First-principles data

PBEsol on HSE06 bands with spin–orbit coupling predicts that bct Si (I4/mmm) (+1.5% uniaxial strain along [001]) (remark: doubtful) has an electron mobility averaged over all directions at 300 K of 1078 cm²/Vs, an electron mobility along the stress direction at 300 K of 2428 cm²/Vs, a mean electron mobility transverse to the applied stress at 300 K of 402.9 cm²/Vs, a hole mobility μ_h at 300 K (averaged over directions) of 824.8 cm²/Vs, a μ_p (∥ stress, 300 K) of 577.9 cm²/Vs and an average hole mobility perpendicular to the stress at 300 K of 948.2 cm²/Vs. In experiments on unstrained Si (Fd-3m), the hole mobility is 500 cm²/(V s) (low field). In experiments on unstrained Si (cubic, Fd-3m), the electron mobility is 1500 cm²/(V s) (298 K). GLLB-SC gives SiGeN2O (P1, No. 1) ((001) biaxial strain, ε = -0.75%) a calculated band gap of 5.9 eV. optB88-vdW predicts that Rh2Cu3 (R-3m) has a net magnetic moment μ of 0.3 μB/atom. PBEsol+DMFT gives ScNiGa5 (P4/mmm, No. 123) a max. long-lived d moment (PM state) of 0.000 μB, a maximum short-time (τ = 0) d-shell moment of 0.980 μB and a mass enhancement m*/m of 1.043. AM05 gives ordered In0.8Ga0.2N (Immm, No. 71) a mean atomic volume of 12 Å³/atom. Tersoff (force field) gives ordered Si0.125Ge0.875 (P-4m2, No. 115) (at 4 GPa) (remark: without LO-TO splitting) a highest phonon wavenumber at q = 0 (without LO–TO splitting) of 458 1/cm. BEEF-vdW gives Ge3Si6C (Cm, No. 8) (uniaxial strain ε = -3% along [001]) a mean atomic volume of 19 Å³/atom. r2SCAN gives FrLuO2 (P63/mmc, No. 194) a ρ of 9.674 g/cm3, a mean NN distance of 2.505 Å, a lattice parameter a of 3.509 Å, a c-axis length of 13.84 Å and a ⟨d_NN⟩ (Lu site, 6-fold coordination) of 2.299 Å.